DFT results

* aqueous cleavage of the Si-O bond of Si(OH)-O at a bridgehead of the cage Si(OSiH2O)3SiH (a cluster model of SiO2) by HF, 3 additional explicit water molecules, 1 M etchant, associative mechanism: r²SCAN-D4/SMD//B3LYP-D4 (remark: this method missed its lab check) G_rel of the reactant complex (RC) at 25 °C, with the infinitely separated reactants set to zero 23.4 kJ/mol, free energy of TS1 (Si–F formation with H transfer) relative to the isolated reactants at 25 °C 54.3 kJ/mol, ΔG of the adduct intermediate with respect to the separate reactants at 25 °C 42.4 kJ/mol, ΔG of the product complex vs. separated reactants (25 °C) -4.2 kJ/mol
* near-interfacial V_O defect with one N atom added, a-SiO2 on a-InGaZnO4, at a depth of 6.4 Å in amorphous InGaZnO4 from interface 1: r2SCAN meta-GGA (remark: one site in one model; not checked against measurements) N binding energy at fixed charge state q = 0 (free-atom reference, positive = bound) 4.07 eV
* amorphous HfO2 with 6.7 OH per nm², reaction O-H* + Hf(MeCp)2Me2 → O-Hf(MeCp)2Me* + CH4 (Hf(MeCp)2Me2 = dimethylbis(methylcyclopentadienyl)hafnium) at a full inhibitor layer of butanethiol (bound by BuSH + OH* → C4H9S* + H2O; 3.3 per nm²), less one molecule per cell,, 1.19 nm² cell, gas at 10 Pa: transition-state theory on rev-vdW-DF2//r²SCAN+rVV10 (remark: not checked against measurements; one patch of a glass that a learned potential made; with estimated vibrations) Arrhenius activation energy of the reaction from the adsorbed state at 250 °C 0.44 eV, log10 of the rate constant from the adsorbed state in s⁻¹ at 250 °C 7.5, log10 of the reverse rate constant in s⁻¹ at 250 °C -9.6, log10 of the reaction probability at 250 °C -4.0
* gas-phase protolysis Pt(acac)2 + HCl → Pt(acac)Cl + Hacac, Hacac: acetylacetone (enol), acac: acetylacetonate: PW6B95-D3(BJ)//ωB97X-D3(BJ) (remark: the same calculation in ωB97M-V missed its lab check on activation energies; the saddle lies below the separated products) enthalpic barrier at 298 K from infinitely separated reactants along the singlet reaction path 108.0 kJ/mol
* rhombohedral ZnInGaO4 (IGZO) (R3m, rhombohedral), Re dopant on an In site (ReIn): DD-RSH-CAM 300 K emission peak width (FWHM) for capture of a VBM hole by the +1 charge state 0.67 eV
* Cu (Fm-3m), Co on Cu's site: DFT (PBEsol) (remark: this method missed its lab check) defect relaxation volume -1.2 Å³, dE_f/dε for biaxial strain in the (111) plane, tension positive 16 meV/%, formation energy change per unit tensile strain under [100] uniaxial stress 2 meV/%
* borophosphosilicate glass with three B and two P to 14 Si (modelled as Si28B6P4O75), one CO2 molecule, at one cell's bottleneck, in a ring of 6 Si, 2 B and 8 O atoms, centred 2.46 Å from the nearest atom of the undisturbed glass, closest contact O to O 2.51 Å: PBE0-D3(BJ) on r²SCAN+rVV10 geometries (remark: not checked against measurements; the glass is a bond-switching model) permeation activation energy EP (maximum along the most favorable pathway through the glass, measured from the free gas) 0.98 eV, percolation barrier for diffusion through the glass, measured from the deepest site 1.36 eV
* gaseous CFBrI2⁺, doublet, rearranged, cation of: bromofluorodiiodomethane: ωB97X-D3(BJ) stockholder (Hirshfeld) charge on C 0.03 e, stockholder (Hirshfeld) charge on F -0.01 e, stockholder (Hirshfeld) charge on Br 0.15 e, partial charge per I atom (Hirshfeld) 0.42 e, spin population (Hirshfeld) of the carbon atom 0.02, spin population (Hirshfeld) of the fluorine atom 0.00
* O in the Σ5 (001) twist grain boundary of BCC Mo, solute coverage of one atom per 0.99 nm²: r2SCAN meta-GGA (remark: only its sign was checked against measurements) ΔW_sep per solute atom (Rice-Wang), solute at the most stable site of either fracture surface, negative for embrittlement -1.19 eV, change in the Griffith work of interfacial separation due to the solute (most stable site on either fracture surface) -0.19 J/m^2
* monoclinic P21/c Hf0.5Zr0.5O2 with 18.8% cation-site Lu doping and 4.69% of O sites vacant for charge compensation, unstressed, disorder represented by a single Hf13Zr13Lu6O61 quasirandom cell: DFT-LDA (remark: not checked against measurements; the monoclinic phase is strongly distorted) shortest lattice parameter of the pseudocubic cell 5.128 angstrom, middle pseudocubic lattice parameter 5.139 angstrom, longest pseudocubic lattice parameter 5.260 angstrom
* polar orthorhombic (Pca21) HfO2 with Sc on 6.25% of the cation sites and Ta on 6.25% of the cation sites, stress-free, one quasi-random Hf28Sc2Ta2O64 cell: r²SCAN+rVV10 ECN of O 3.4, average length of bonds to O 2.123 angstrom
* quartz (silicon(IV) oxide) (P3_221, trigonal), Ir dopant on a Si site (IrSi), net spin moment: 2 μB for charge +1, 3 μB for charge 0, metastable defect configuration for charge +1: HSE06 + one-dimensional multiphonon theory (remark: from an extrapolated curve; such values missed their lab check badly, and real capture can be far faster) direct multiphonon hole capture cross-section at 300 K, charge state 0 8.7e-17 cm², direct multiphonon hole capture cross-section at 150 K, charge state 0 5.2e-17 cm², direct multiphonon hole capture cross-section at 450 K, charge state 0 1.3e-16 cm², direct multiphonon rate coefficient for hole capture at T = 300 K into the defect with initial charge q = 0 4.9e-10 cm³/s, local Arrhenius activation energy of the cross-section for capturing a hole at charge 0, near 300 K 0.02 eV